Q: What does DFT-PBEsol give for tetragonal Hf2Al [I4/mcm, No. 140]?
A: The formation energy is -0.3 eV atom⁻¹.